Simulation summary

formula, symmetry, case, theory, remark, result
ZrCuAl2, C2/m, "Zr-site Ti (TiZr) (16-fold site), 1 of 9 replaced", HSE, -, substitutional energy 0.69 eV
MgIn2Po4, I-42m, "(101) surface, 11.4 Å film", r²SCAN+D3(BJ)-ATM, doubtful: it includes the strain energy of another functional's geometry, surface energy σ 0.41 J/m²